First-principles data

amorphous InGaZnO4, O atom (bonded to 1 In, 1 Ga and 2 Zn; 2.74 Å from the defect) at interstitial H (charge -1; as H on metal; nearest metals Ga at 1.7 Å, Zn at 1.7 Å, Zn at 2.7 Å, Ga at 3.3 Å and Ga at 3.3 Å) by r²SCAN (remark: not checked against measurements; a learned potential made the glass; usually not the lowest form at this charge; includes a lasting rearrangement of the glass; without the cell's charged background, about 0.2 eV higher per unit of positive charge; with the core hole its sign may differ) → ΔEB(O 1s, initial state) with respect to the pristine-film O average 0.47 eV, O 1s binding energy shift without final-state effects, relative to the same atom in the absence of the defect -0.08 eV
TiTaN2 [I41/amd], O trapped at a vacancy of Ti, O next to 1 Ti and 2 Ta and 3 N, including the vacancy's formation, O taken from H2O with release of H2, removed Ti referred to the pure element by PBEsol on rescaled r2SCAN geometries (remark: not checked against measurements; the real crystal is probably full of vacancies, unlike this ideal one) → energy of solution ΔE_sol (ZPE not included) 4.87 eV, heat of solution with the ZPE correction calculated in r2SCAN 4.69 eV
monolayer HfSe2 on a polar monolayer of α-In2Se3-type Al2Se3, 1×1 on 1×1 cells, the polar layer strained to fit, as the polar layer's dipole switches from away from HfSe2 to toward it by rev-vdW-DF2 (remark: not checked against measurements; rough, as the gap is nearly or fully closed) → variation of the out-of-plane electrostatic potential step Δφ (upper vacuum minus lower vacuum) 3.165 V, Δ[E_CBM(HfSe2) − E_CBM(polar layer)] -1.357 eV, change in the average electrostatic potential at the HfSe2 atoms relative to that at the polar-layer atoms 1.420 V
(111)-oriented germanium in which every top surface atom carries one H atom, etch step (*Ge)2Ge(OH)2 + H2O(g) → (*Ge)Ge(OH)3 + *GeH (H2O breaking the Ge-Ge back bond; once the site has reacted with 1 H2O), in-plane cell area of 1.25 nm² by HSE06-D3(BJ)//r2SCAN+rVV10 with a ωB97M-V cluster correction (remark: not checked against measurements) → adsorption energy of the pre-reaction complex (negative if exothermic) -0.44 eV, product energy relative to the separated reactants 0.14 eV
amorphous InGaZnO4 with an amorphous SiO2 overlayer, O vacancy with added N (charge +5; 0.9 Å into the amorphous InGaZnO4 from the interface; nearest its centre are N at 0.0 Å, O at 1.2 Å and O at 1.3 Å) in a stack by PBEsol on HSE06 geometries (remark: atoms' shifts narrowly missed their lab check; one small model of the interface; includes a wider rearrangement of the stack; an unsure alignment; atoms move off their sites) → defect-induced In 3d BE shift in the initial-state approximation (one atom, 3.0 Å from the defect center) 0.73 eV, defect-induced O 1s BE shift in the initial-state approximation (one atom, 3.2 Å from the defect center) 0.60 eV, defect-induced Ga 2p BE shift in the initial-state approximation (one atom, 3.4 Å from the defect center) 0.65 eV, defect-induced initial-state O 1s binding-energy shift for one atom 3.4 Å from the defect center (lower-valued of 2 site types at that distance) 0.59 eV, defect-induced O 1s BE shift without final-state effects (one atom 3.4 Å from the defect center, higher signed value of the 2 site types there) 0.89 eV, defect-induced O 1s BE shift in the initial-state approximation (one atom, 3.6 Å from the defect center) 0.55 eV
amorphous InZnO_x (In/Zn = 2/1), In atom (bonded to 6 O; 3.60 Å from the defect) at interstitial H (charge -1; as H on metal; nearest metals In at 1.9 Å, In at 1.9 Å, In at 2.5 Å, In at 3.1 Å and In at 3.4 Å) by HSE06 on r2SCAN geometries (remark: such values missed their lab check, which had only other elements; a learned potential made the glass; the structure isn't a minimum in HSE06; usually not the lowest form at this charge; includes a lasting rearrangement of the glass; the sign means little, as η is near 1) → nuclear quadrupole interaction constant C_Q(¹¹⁵In) -165 MHz
Pt(CH2CHCH2)2 + GeH4 → PtH(CH2CHCH2) + GeH3CH2CHCH2 (gas-phase ligand exchange) by r2SCAN-D4//ωB97X-D3(BJ) (remark: not checked against measurements) → singlet TS enthalpy at 298 K with respect to the isolated reactants (step 1 of 2) 29.2 kJ/mol
HfO2:Si,Ti (6.25 and 6.25 cat%, respectively) in the monoclinic P21/c phase, zero pressure, one Hf28Si2Ti2O64 SQS by GGA-PBEsol (remark: not checked against measurements; a more distorted form of the stress-free monoclinic phase is lower) → mean electronic dielectric constant 5.03
gaseous CoCp(CO)(NCMe), name: (acetonitrile)(carbonyl)(cyclopentadienyl)cobalt by ωB97M-V//ωB97X-D3(BJ) (remark: a ground state's spin is unsure) → energy of the optimised cation relative to the vertically ionised molecule -0.24 eV
one F atom replacing one O atom in amorphous Ga-Zn oxide (Ga:Zn atomic ratio 1:2), fourfold O site in the pristine host, with Ga at 1.89 Å and Zn at 1.96, 2.01 and 2.02 Å by r²SCAN (remark: a learned potential made the glass; not checked against measurements; one site in one model) → Fermi level, counted upwards from the conduction band minimum, at which the ion takes two electrons and parts into a neutral O vacancy and a distant ion (charge +1) 0.61 eV
ordered Hf0.5Zr0.5O2 [Pc, monoclinic], Al(Hf)–La(Zr) center, polar orthorhombic phase, Hf and Zr in alternate (001) planes, charge -1, spin 1/2, about C1 symmetry, nucleus: Hf with 7 O at 2.02 to 2.35 Å, 3.65 Å from the atom with the most spin by PBEsol on HSE06 geometries (remark: this charge is never the stable one; the isotropic part lacks core polarization) → ¹⁷⁷Hf Fermi contact hyperfine interaction -6.38 MHz, axial part (A∥ − A_iso)/2 of the ¹⁷⁷Hf hyperfine tensor 1.09 MHz
amorphous In-Ga oxide (In:Ga = 1:1), O atom (bonded to 3 Ga; 3.28 Å from the defect) at interstitial H (charge -1; as a hydroxyl; nearest metals Ga at 2.4 Å, In at 2.5 Å, In at 2.6 Å, Ga at 3.1 Å and In at 3.2 Å) by r²SCAN (remark: not checked against measurements; a learned potential made the glass; metals trap two of the electrons, and in HSE06 such forms are almost never as stable as charge +1; includes a lasting rearrangement of the glass; without the cell's charged background, about 0.2 eV higher per unit of positive charge; with the core hole its sign may differ) → ΔEB(O 1s, initial state) with respect to the pristine-film O average 0.54 eV, O 1s binding energy shift without final-state effects, relative to the same atom in the absence of the defect -0.37 eV